First-principles data

- AlBaSi (space group P6̄m2): DFT-PBE formation energy -0.39 eV/atom